DFT results

Crystal, Symmetry, System, Theory, d_min(Bi–Bi) [angstrom]
Ta₄BiS₇, R-3m, far pair, r2SCAN+D3(BJ), 4.550
Hg5BiTe6, P1, far pair, DFT-PBEsol, 6.265
Cs₃Y₃Zn₃BiSe₈, Cmcm, far pair, DFT (r2SCAN), 6.140
Hf₉BiSi₅, Cmmm, close pair, DFT (r2SCAN), 2.862
Ga₈BiSe₇, C2/m, close pair, r2SCAN+D3(BJ), 3.084